According to DFT (r2SCAN), an ordered alloy with palladium at a site fraction x = 1/16 on the ruthenium sublattice of Ru in P63/mmc (neutral Ru15Pd cell of symmetry P-6m2) (remark: good to about 1 Å³) has a volume change per Pd atom (from the pure host) of 1.2 Å³.